Within ωB97X-D3(BJ), the gas-phase ligand exchange WF6 + AlH(CH3)2 → WHF5 + Al(CH3)2F is found to have a first reactant's reacting W–F bond length of 1.84 Å, a Mayer bond order of the reacting W-F bond in the first reactant of 1.09, an atomic charge of W in the first reactant from Hirshfeld population analysis of 0.99 e, a d(Al–H) of the reacting bond in the second reactant of 1.59 Å, a MBO(Al–H) for the reacting bond in the second reactant of 0.94 and an Al Hirshfeld charge (reactant 2) of 0.55 e.

gaseous WF4Cl2 (name: dichlorotetrafluorotungsten) was studied in ωB97X-D3(BJ), where its tungsten–fluorine distance (centre to ligand) equals 1.837 Å, its tungsten–chlorine distance (centre to ligand) equals 2.269 Å, its θ(Cl–W–Cl) equals 180 degrees, its Cl–W–F angle equals 90 degrees, its θ_min(F–W–F) equals 90 degrees and its largest F–W–F bond angle equals 180 degrees.

the protolytic elimination of HF from WF6 + HI to form WF5I in the gas phase was studied in ωB97X-D3(BJ), where its first reactant's reacting W–F bond length equals 1.84 Å, its Mayer bond order of the reacting W-F bond in the first reactant equals 1.09, its atomic charge of W in the first reactant from Hirshfeld population analysis equals 0.99 e, its d(H–I) of the reacting bond in the second reactant equals 1.61 Å and its MBO(H–I) for the reacting bond in the second reactant equals 0.99.

Within ωB97X-V, an intermediate of the gas-phase ligand exchange WOF4 + AlH3 → WH(O)F3 + AlH2F (singlet, with both the old and the new bonds) is found to have a W–F separation for the bond that undergoes scission in the reaction of 2.24 Å, a bond order (Mayer) of the W–F bond broken on going from reactants to products of 0.26, an Al–H separation for the bond that undergoes scission in the reaction of 1.87 Å, a bond order (Mayer) of the Al–H bond broken on going from reactants to products of 0.29, a r_W–H (bond formed during the reaction) of 1.83 Å and a MBO of the W–H bond that forms in the reaction of 0.63.

Within ωB97X-D3(BJ), the gas-phase reaction WF6 + Si(O)(OSiH3)2 → W(OSiF(OSiH3)2)F5 (second reactant: a molecular model of a silanone, which is an Si=O; surface modeled: silica) is found to have an interatomic distance of the former W–F bond in the product of 4.41 Å, a Mayer bond order of the broken W-F bond in the product of 0.00, a product W-O bond length (bond formed by the reaction) of 1.83 Å, a Mayer bond index for the W-O bond formed in the product of 1.23, a product Si-F bond length (bond formed by the reaction) of 1.58 Å and a Mayer bond index for the Si-F bond formed in the product of 1.23.

Within ωB97X-D3(BJ), the transition state of the gas-phase reaction WF6 + cyclo[NHSiH2NHSiH2] → W(cyclo[NSiH2NHSiH2])F5 + HF (singlet path; second reactant: a molecular model of a silazane ring of two Si; surface modeled: silicon nitride) is found to have a W-F distance (breaking bond) of 2.36 Å, a W-F Mayer bond order (breaking bond) of 0.33, a H-N distance (breaking bond) of 1.46 Å, a H-N Mayer bond order (breaking bond) of 0.23, a forming W–N bond length of 2.02 Å and a Mayer bond order between the bond-forming W and N atoms of 0.92.

gaseous WF2⁻ (quartet, anion of: tungsten difluoride) was studied in ωB97X-D3(BJ) (remark: a ground state's spin is unsure), where its tungsten–fluorine distance (centre to ligand) equals 1.946 Å and its θ(F–W–F) equals 180 degrees.

the gas-phase reaction WF6 + Si(NH2)4 → W(NH2)F5 + SiF(NH2)3 (second reactant: a molecular model of an amino group; surface modeled: silicon nitride) was studied in ωB97X-D3(BJ), where its first reactant's reacting W–F bond length equals 1.84 Å, its Mayer bond order of the reacting W-F bond in the first reactant equals 1.09, its atomic charge of W in the first reactant from Hirshfeld population analysis equals 0.99 e, its d(Si–N) of the reacting bond in the second reactant equals 1.72 Å, its MBO(Si–N) for the reacting bond in the second reactant equals 1.18 and its Si Hirshfeld charge (reactant 2) equals 0.46 e.

Within ωB97X-D3(BJ), the reactant complex of the gas-phase reaction WF6 + Si(NH2)(OSiH3)3 → W(NHSi(OSiH3)3)F5 + HF (singlet; second reactant: a molecular model of an amino group on oxide; surface modeled: silicon oxynitride) is found to have a W–F separation for the bond that undergoes scission in the reaction of 1.87 Å, a bond order (Mayer) of the W–F bond broken on going from reactants to products of 1.00, a H–N separation for the bond that undergoes scission in the reaction of 1.02 Å, a bond order (Mayer) of the H–N bond broken on going from reactants to products of 0.91, a r_W–N (bond formed during the reaction) of 2.26 Å and a MBO of the W–N bond that forms in the reaction of 0.56.

Within ωB97X-D3(BJ), gaseous WF3Cl⁺ (doublet, cation of: chlorotrifluorotungsten) is found to have a tungsten–fluorine distance (centre to ligand) of 1.795 Å, a tungsten–chlorine distance of 2.167 Å, a smallest Cl–W–F bond angle of 103 degrees, a maximum Cl–W–F valence angle of 119 degrees, a θ_min(F–W–F) of 102 degrees and a largest F–W–F bond angle of 129 degrees.

Within ωB97X-D3(BJ), gaseous WF4(OH)⁺ (singlet, cation of: tetrafluoro(hydroxo)tungsten) is found to have a tungsten–fluorine distance (centre to ligand) of 1.805 Å, a tungsten–oxygen distance of 1.752 Å, a θ_min(F–W–F) of 86 degrees, a largest F–W–F bond angle of 150 degrees, a smallest F–W–O bond angle of 105 degrees and a maximum F–W–O valence angle of 107 degrees.

the transition state of the gas-phase ligand exchange WF6 + AlI3 → WF5I + AlFI2 (singlet path) was studied in ωB97X-V, where its W-F distance (breaking bond) equals 2.97 Å, its W-F Mayer bond order (breaking bond) equals 0.09, its Al-I distance (breaking bond) equals 2.77 Å, its Al-I Mayer bond order (breaking bond) equals 0.49, its forming W–I bond length equals 2.82 Å and its Mayer bond order between the bond-forming W and I atoms equals 0.81.

gaseous WFCl4⁻ (triplet, anion of: tetrachlorofluorotungsten) was studied in ωB97X-D3(BJ), where its tungsten–fluorine distance equals 1.876 Å, its distance from the W centre to the nearest ligand Cl atom equals 2.286 Å, its largest W–Cl separation between centre and ligand equals 2.393 Å, its θ_min(Cl–W–Cl) equals 91 degrees, its largest Cl–W–Cl bond angle equals 176 degrees and its smallest Cl–W–F bond angle equals 88 degrees.

Within ωB97X-D3(BJ), the saddle point for the gas-phase WF6 + Al(CH3)3 → W(CH3)F5 + Al(CH3)2F ligand-exchange reaction (via the spin-singlet route) is found to have a W-F distance (breaking bond) of 1.94 Å, a W-F Mayer bond order (breaking bond) of 0.71, an Al-C distance (breaking bond) of 1.99 Å, an Al-C Mayer bond order (breaking bond) of 0.92, a forming W–C bond length of 3.22 Å and a Mayer bond order between the bond-forming W and C atoms of 0.20.

Within ωB97X-D3(BJ), the first-order saddle point on the gas-phase potential energy surface for WF6 + SiH3OH → W(OSiH3)F5 + HF (singlet path; second reactant: a molecular model of a lone silanol, in its smallest model; surface modeled: silica) is found to have a W-F distance (breaking bond) of 2.21 Å, a W-F Mayer bond order (breaking bond) of 0.47, a H-O distance (breaking bond) of 1.27 Å, a H-O Mayer bond order (breaking bond) of 0.35, a forming W–O bond length of 2.01 Å and a Mayer bond order between the bond-forming W and O atoms of 0.80.

the protolysis reaction WF6(g) + CH3CH(CH3)OH(g) → W(CH3CH(CH3)O)F5(g) + HF(g) was studied in ωB97X-D3(BJ), where its first reactant's reacting W–F bond length equals 1.84 Å, its Mayer bond order of the reacting W-F bond in the first reactant equals 1.09, its atomic charge of W in the first reactant from Hirshfeld population analysis equals 0.99 e, its d(H–O) of the reacting bond in the second reactant equals 0.96 Å and its MBO(H–O) for the reacting bond in the second reactant equals 0.98.

Within ωB97X-D3(BJ), the transition state of the gas-phase protolysis WOF4 + N2H4 → WO(NH2NH)F3 + HF (singlet path) is found to have a W-F distance (breaking bond) of 2.30 Å, a W-F Mayer bond order (breaking bond) of 0.30, a H-N distance (breaking bond) of 1.33 Å, a H-N Mayer bond order (breaking bond) of 0.37, a forming W–N bond length of 2.11 Å and a Mayer bond order between the bond-forming W and N atoms of 1.25.

the pre-reaction complex of the gas-phase reaction WF6 + Si(NH2)3 → WF5 + SiF(NH2)3 (doublet; second reactant: a molecular model of a K centre, which is a threefold Si with an unpaired electron; surface modeled: silicon nitride) was studied in ωB97X-D3(BJ), where its W–F separation for the bond that undergoes scission in the reaction equals 1.83 Å, its bond order (Mayer) of the W–F bond broken on going from reactants to products equals 1.10, its r_Si–F (bond formed during the reaction) equals 3.40 Å and its MBO of the Si–F bond that forms in the reaction equals 0.00.

Within ωB97X-D3(BJ), the protolytic elimination of HF from WF6 + H2O2 to form W(OOH)F5 in the gas phase is found to have a first reactant's reacting W–F bond length of 1.84 Å, a Mayer bond order of the reacting W-F bond in the first reactant of 1.09, an atomic charge of W in the first reactant from Hirshfeld population analysis of 0.99 e, a d(H–O) of the reacting bond in the second reactant of 0.97 Å and a MBO(H–O) for the reacting bond in the second reactant of 0.98.

the transition state of the gas-phase ligand exchange WF6 + Al(N(CH3)2)3 → W(N(CH3)2)F5 + Al(N(CH3)2)2F (S = 0 pathway, step 1 of 2) was studied in ωB97X-D3(BJ), where its W–F separation for the bond that undergoes scission in the reaction equals 1.89 Å, its bond order (Mayer) of the W–F bond broken on going from reactants to products equals 0.85, its Al–N separation for the bond that undergoes scission in the reaction equals 1.81 Å, its bond order (Mayer) of the Al–N bond broken on going from reactants to products equals 0.95, its r_W–N (bond formed during the reaction) equals 3.29 Å and its MBO of the W–N bond that forms in the reaction equals 0.13.

the gas-phase reaction WF6 + Si(OH)(NH2)3 → W(OSi(NH2)3)F5 + HF (second reactant: a molecular model of a silanol on nitride; surface modeled: silicon nitride) was studied in ωB97X-D3(BJ), where its first reactant's reacting W–F bond length equals 1.84 Å, its Mayer bond order of the reacting W-F bond in the first reactant equals 1.09, its atomic charge of W in the first reactant from Hirshfeld population analysis equals 0.99 e, its d(H–O) of the reacting bond in the second reactant equals 0.96 Å and its MBO(H–O) for the reacting bond in the second reactant equals 0.94.

Within ωB97X-D3(BJ), the transition state for WF6 + SiF(OH)(OSiH3)2 → W(OSiF(OSiH3)2)F5 + HF in the gas phase (singlet path; second reactant: a molecular model of a silanol beside a fluoride; surface modeled: silica) is found to have a W-F distance (breaking bond) of 2.20 Å, a W-F Mayer bond order (breaking bond) of 0.49, a H-O distance (breaking bond) of 1.27 Å, a H-O Mayer bond order (breaking bond) of 0.34, a forming W–O bond length of 2.02 Å and a Mayer bond order between the bond-forming W and O atoms of 0.78.

Within ωB97X-D3(BJ), the reactant-side complex on the gas-phase pathway from WF6 + Si(NH2)4 to W(NHSi(NH2)3)F5 + HF (singlet; second reactant: a molecular model of an amino group; surface modeled: silicon nitride) is found to have a W–F separation for the bond that undergoes scission in the reaction of 1.88 Å, a bond order (Mayer) of the W–F bond broken on going from reactants to products of 0.99, a H–N separation for the bond that undergoes scission in the reaction of 1.02 Å, a bond order (Mayer) of the H–N bond broken on going from reactants to products of 0.92, a r_W–N (bond formed during the reaction) of 2.25 Å and a MBO of the W–N bond that forms in the reaction of 0.59.

Within ωB97X-D3(BJ), gaseous WF2 (name: tungsten difluoride) (remark: a ground state's spin is unsure) is found to have a tungsten–fluorine distance (centre to ligand) of 1.829 Å and a θ(F–W–F) of 180 degrees.

Within ωB97X-D3(BJ), the gas-phase reaction WF6 + SiH(OSiH3)3 → WHF5 + SiF(OSiH3)3 (second reactant: a molecular model of a hydride; surface modeled: silica) is found to have a first reactant's reacting W–F bond length of 1.84 Å, a Mayer bond order of the reacting W-F bond in the first reactant of 1.09, an atomic charge of W in the first reactant from Hirshfeld population analysis of 0.99 e, a d(Si–H) of the reacting bond in the second reactant of 1.47 Å, a MBO(Si–H) for the reacting bond in the second reactant of 0.97 and a q_Hirshfeld(Si) at the reaction site in reactant 2 of 0.56 e.

gaseous WF3(OH)3 was studied in PBE0-D3(BJ), where its r(W-F) between the central atom and the ligand equals 1.874 Å, its r(W-O) between the central atom and the ligand equals 1.862 Å, its intrinsic atomic orbital charge on the central W equals 2.28 e and its atoms-in-molecules (AIM) charge of the central W atom equals 3.40 e.

gaseous WFCl5 (name: pentachlorofluorotungsten) was studied in ωB97X-D3(BJ), where its tungsten–fluorine distance equals 1.850 Å, its distance from the W centre to the nearest ligand Cl atom equals 2.260 Å, its largest W–Cl separation between centre and ligand equals 2.274 Å, its θ_min(Cl–W–Cl) equals 90 degrees, its largest Cl–W–Cl bond angle equals 177 degrees and its smallest Cl–W–F bond angle equals 89 degrees.

the gas-phase ligand exchange WF6 + SiCl4 → WClF5 + SiCl3F was studied in ωB97X-D3(BJ), where its first reactant's reacting W–F bond length equals 1.84 Å, its Mayer bond order of the reacting W-F bond in the first reactant equals 1.09, its atomic charge of W in the first reactant from Hirshfeld population analysis equals 0.99 e, its d(Si–Cl) of the reacting bond in the second reactant equals 2.02 Å, its MBO(Si–Cl) for the reacting bond in the second reactant equals 1.25 and its Si Hirshfeld charge (reactant 2) equals 0.34 e.

gaseous WF5Cl was studied in PBE0-D3(BJ), where its r(W-F) between the central atom and the ligand equals 1.834 Å, its r(W-Cl) between the central atom and the ligand equals 2.257 Å, its intrinsic atomic orbital charge on the central W equals 2.30 e and its atoms-in-molecules (AIM) charge of the central W atom equals 3.42 e.

Within ωB97X-D3(BJ), the product complex of the gas-phase ligand exchange WF6 + Zn(C2H5)2 → W(C2H5)F5 + Zn(C2H5)F (singlet) is found to have a W–F separation for the bond that undergoes scission in the reaction of 2.02 Å, a bond order (Mayer) of the W–F bond broken on going from reactants to products of 0.57, a Zn–C separation for the bond that undergoes scission in the reaction of 4.60 Å, a bond order (Mayer) of the Zn–C bond broken on going from reactants to products of 0.00, a r_W–C (bond formed during the reaction) of 2.14 Å and a MBO of the W–C bond that forms in the reaction of 1.03.

Within ωB97X-D3(BJ), the transition state for WF6 + Si(OH)(OSiH3)3 → W(OSi(OSiH3)3)F5 + HF in the gas phase (singlet path; second reactant: a molecular model of a lone silanol; surface modeled: silica) is found to have a W-F distance (breaking bond) of 2.21 Å, a W-F Mayer bond order (breaking bond) of 0.47, a H-O distance (breaking bond) of 1.28 Å, a H-O Mayer bond order (breaking bond) of 0.33, a forming W–O bond length of 2.00 Å and a Mayer bond order between the bond-forming W and O atoms of 0.81.

Within ωB97X-D3(BJ), the transition state for WF6 + Si(NH2)(OSiH3)3 → W(NHSi(OSiH3)3)F5 + HF in the gas phase (singlet path; second reactant: a molecular model of an amino group on oxide; surface modeled: silicon oxynitride) is found to have a W-F distance (breaking bond) of 2.40 Å, a W-F Mayer bond order (breaking bond) of 0.31, a H-N distance (breaking bond) of 1.53 Å, a H-N Mayer bond order (breaking bond) of 0.19, a forming W–N bond length of 2.04 Å and a Mayer bond order between the bond-forming W and N atoms of 0.94.